According to r2SCAN+rVV10, the interface between Cu(111) and YVO4(110) has an equilibrium interfacial distance d_0 of 1.99 angstrom.

According to r2SCAN+rVV10, the interface between Ti(0001) and AlF3(01−12) has an equilibrium interfacial distance d_0 of 1.33 angstrom.

According to r2SCAN+rVV10, In(101) on LaAlO3(10−10) (rhombohedral perovskite structure) has an equilibrium interfacial distance d_0 of 2.21 angstrom.

At the r2SCAN+rVV10 level, the interface between RuAl(110) and polar orthorhombic hafnia-structured HfO2(100) shows an equilibrium interfacial distance d_0 of 1.61 angstrom.

According to r2SCAN+rVV10, Ag(001) on Mo2C(101) (ζ-Fe2N structure) has an equilibrium interfacial distance d_0 of 1.90 angstrom.

At the r2SCAN+rVV10 level, the interface between K(110) and CeO2(111) shows an equilibrium interfacial distance d_0 of 1.64 angstrom.

At the r2SCAN+rVV10 level, the interface between Ag(111) and SnO(001) shows an equilibrium interfacial distance d_0 of 2.55 angstrom.

At the r2SCAN+rVV10 level, the interface between Cu(111) and Y2SiO5(001) shows an equilibrium interfacial distance d_0 of 2.15 angstrom.

At the r2SCAN+rVV10 level, Ru(0001) on La2O3(0001) (A-type sesquioxide structure) shows an equilibrium interfacial distance d_0 of 1.77 angstrom.

At the r2SCAN+rVV10 level, the interface between Mo(110) and anatase-structured TiO2(101) shows an equilibrium interfacial distance d_0 of 1.70 angstrom.

At the r2SCAN+rVV10 level, the interface between TiN(001) and Li3PO4(110) shows an equilibrium interfacial distance d_0 of 2.02 angstrom.

According to r2SCAN+rVV10, the interface between CuAu(101) and Al-terminated LiAlO2(101) has an equilibrium interfacial distance d_0 of 1.79 angstrom.

According to r2SCAN+rVV10, Ru(0001) on HfO2(110) (polar orthorhombic hafnia structure) has an equilibrium interfacial distance d_0 of 2.08 angstrom.

According to r2SCAN+rVV10, the interface between Os(0001) and rutile-structured TiO2(101) has an equilibrium interfacial distance d_0 of 1.79 angstrom.

At the r2SCAN+rVV10 level, the interface between Ag(001) and Sr-terminated SrSnO3(010) shows an equilibrium interfacial distance d_0 of 2.65 angstrom.

According to r2SCAN+rVV10, the interface between Au(111) and LiF(001) has an equilibrium interfacial distance d_0 of 3.04 angstrom.

At the r2SCAN+rVV10 level, the interface between Cu3Au(111) and polar orthorhombic hafnia-structured ZrO2(100) shows an equilibrium interfacial distance d_0 of 2.15 angstrom.

According to r2SCAN+rVV10, Ca(001) on NaCl(110) (rock salt structure) has an equilibrium interfacial distance d_0 of 2.93 angstrom.

At the r2SCAN+rVV10 level, Co(0001) on Mg-ended KMgF3(001) (cubic perovskite structure) shows an equilibrium interfacial distance d_0 of 2.47 angstrom.

At the r2SCAN+rVV10 level, the interface between RuAl(110) and CaZrO3(001) shows an equilibrium interfacial distance d_0 of 2.25 angstrom.

According to r2SCAN+rVV10, the interface between RuAl(110) and Sr-terminated SrZrO3(101) has an equilibrium interfacial distance d_0 of 2.53 angstrom.

At the r2SCAN+rVV10 level, the interface between Mo(110) and Sr2TiO4(001) shows an equilibrium interfacial distance d_0 of 2.44 angstrom.

At the r2SCAN+rVV10 level, the interface between In(101) and BaO-terminated BaZrO3(001) shows an equilibrium interfacial distance d_0 of 2.85 angstrom.

According to r2SCAN+rVV10, the interface between Ag(111) and Ca-terminated CaSnO3(010) has an equilibrium interfacial distance d_0 of 2.61 angstrom.

According to r2SCAN+rVV10, the interface between Co(0001) and La-terminated La2SiO5(010) has an equilibrium interfacial distance d_0 of 1.61 angstrom.

According to r2SCAN+rVV10, the interface between TiN(001) and AlF3(10−10) has an equilibrium interfacial distance d_0 of 1.83 angstrom.

At the r2SCAN+rVV10 level, the interface between NiAl(110) and BaO-terminated BaZrO3(001) shows an equilibrium interfacial distance d_0 of 2.72 angstrom.

According to r2SCAN+rVV10, the interface between NiAl(110) and YF3(010) has an equilibrium interfacial distance d_0 of 2.54 angstrom.

According to r2SCAN+rVV10, the interface between Ru(0001) and corundum-structured Al2O3(0001) has an equilibrium interfacial distance d_0 of 2.27 angstrom.

At the r2SCAN+rVV10 level, Ni(111) on Na2O(111) (antifluorite structure) shows an equilibrium interfacial distance d_0 of 2.76 angstrom.

At the r2SCAN+rVV10 level, the interface between In(101) and LiF(001) shows an equilibrium interfacial distance d_0 of 3.23 angstrom.

At the r2SCAN+rVV10 level, the interface between CuAu(101) and MgO(001) shows an equilibrium interfacial distance d_0 of 2.75 angstrom.